{"compound": "near-interface oxygen vacancy in a-La2O3/a-HfO2", "system": "a-HfO2 side, 4.1 Å from interface 2, site with 3 Hf nearest neighbors", "method": "HSE", "remark": "one site in one model; this method missed its lab check", "+1/0 CTL referenced to the VBM of amorphous La2O3 [eV]": 3.15, "(+1/0) charge transition level below the CBM of amorphous La2O3 [eV]": 1.58, "+1/0 CTL referenced to the VBM of amorphous HfO2 [eV]": 3.89, "(+1/0) charge transition level below the CBM of amorphous HfO2 [eV]": 1.66}
{"compound": "an O vacancy with added 2 H near the interface of amorphous La2O3 on amorphous SiO2", "system": "0.5 Å into the amorphous La2O3 from interface 1", "method": "r²SCAN", "remark": "one site in one model; the passivant doesn't stay bonded at the defect; includes a wider rearrangement of the stack; an unsure charge correction; the same calculation in HSE06 missed its lab check", "+4/+2 CTL referenced to the VBM of amorphous La2O3 [eV]": 1.75}